First-principles data

With GGA-PBEsol, we obtain for Sr2Pd3AuBi4 (space group P-4m2) (remark: without LO-TO splitting) a highest-frequency Γ mode without LO–TO splitting of 167 cm-1.